{"compound": "a-HfO₂ (6.7 OH/nm²)", "system": "reaction HfCl4 → HfCl3* + Cl* at a full inhibitor layer of hexafluoroacetylacetone (enol) (bound by Hhfac + OH* → C5HO2F6* + H2O; 2.5 per nm²), less one molecule per cell,, 1.19 nm² cell", "method": "r²SCAN+rVV10", "remark": "one patch of a glass that a learned potential made; the reference layer relaxed to a lower form", "transition-state Hf–O distance (reacting atoms) [Å]": 2.17, "smaller reactive Cl-Hf separation at the transition state [Å]": 2.55, "longer reacting Cl-Hf distance at the transition state [Å]": 3.53}